DFT results

When Ge on Si's site next to a vacancy of Si in diamond cubic Si (Fd-3m) (net spin 0 μB at charge +2 and 1 μB at charge +1) is calculated with HSE (remark: such barriers missed their lab check, and real ones can be far lower), the Marcus barrier for conduction-band electron capture by the +2 charge state is 1.60 eV, the height of the crossing point above the initial-state minimum in the configuration coordinate diagram, hole capture at q = +1 is 0.01 eV and the Marcus barrier for hole capture in charge state +1 is 0.01 eV.
When a rhodium atom occupying a hafnium lattice site in m-HfO2 (spin state with total moment 0 μB for defect charge -1 and 1 μB for defect charge -2) is calculated with HSE (remark: the carrier changes its orbital on the way; such barriers missed their lab check, and real ones can be far lower), the Marcus barrier for conduction-band electron capture by the -1 charge state is 0.01 eV.